Calculated properties

- rubidium hexafluoroarsenate (RbAsF6) (R-3, no. 148): GGA-PBE bulk modulus 9 GPa